Computed values

1. Pd6AgZn5 [No. 71]: DFT-r2SCAN formation energy -0.52 eV per atom
2. Na4PuMo4O16 [I41/a]: r2SCAN+U theoretical band gap 2.14 eV
3. Mg2Ir5AlP2 [No. 127]: DFT-r2SCAN permittivity at 633 nm (ε1) 0.42, permittivity at 633 nm (ε2) 11
4. Bi3P [R3m]: r2SCAN+rVV10 resistivity times mean free path along worst axis 125 ×10⁻¹⁶ Ω m²
5. FeCo7 [No. 65]: DFT-r2SCAN elastic constant (C44) 152 GPa, elastic constant (C55) 154 GPa, elastic constant (C66) 36.5 GPa
6. Pt6AuZn5 [No. 71]: DFT-r2SCAN (remark: metallic, and in good metals electrons carry most of the heat) bulk over shear modulus 3.22, longitudinal sound speed 4.17 km/s, transverse sound speed 1.95 km/s, mean sound speed 2.20 km/s, Debye temperature 268 K, minimum lattice thermal conductivity 0.75 W/(m K)
7. FePd6 [No. 12]: DFT-r2SCAN shear modulus 61.2 GPa, Young's modulus 165 GPa, Poisson ratio 0.35, density 11.3 g/cm³, hydrostatic bulk modulus 185 GPa, universal anisotropy index 1.3
8. HgV2Te4 [No. 12]: r2SCAN+rVV10 states at the Fermi level 0.40 per eV per atom
9. Zr3RuAl3Si2 [No. 189]: DFT-r2SCAN nearest neighbours (Ru–Al) 2.56 Å, nearest neighbours (Al–Si) 2.57 Å, nearest neighbours (Zr–Ru) 2.78 Å
10. C11H17N5O [No. 2]: r2SCAN+rVV10 hole mass (along a) 5.1 m_e
11. Y8CTe3S3 [No. 166]: r2SCAN+rVV10 volume 25.4 Å³ per atom
12. Y2Pd5Pt [No. 55]: DFT-r2SCAN states at Fermi level with spin-orbit coupling 0.50 per eV per atom
13. LiTcO2F4 [No. 113]: r2SCAN+rVV10 mean electron effective mass 15.00 electron masses
14. LiFeHP2O7 [P-1]: r2SCAN+U shifted to the HSE06 gap onset of direct absorption at 1 per μm 5.12 eV, theoretical onset above band gap 0.81 eV, onset of direct absorption at 10 per μm 7.13 eV, direct absorption at 589 nm 0.00 per μm, efficiency of an ideal solar cell 0.5 μm thick by direct absorption 0.0 %
15. PrAgAl2 [No. 166]: DFT-r2SCAN nearest neighbours (Ag–Al) 2.72 Å, nearest neighbours (Pr–Al) 3.25 Å, nearest neighbours (Pr–Ag) 3.27 Å
16. Hf3CoBi [No. 11]: DFT-r2SCAN interband ε2 (0.5 eV) 53, interband ε2 (0.75 eV) 39, interband ε2 (1 eV) 36, interband ε2 (1.25 eV) 30, interband ε2 (1.5 eV) 23, interband ε2 (2 eV) 19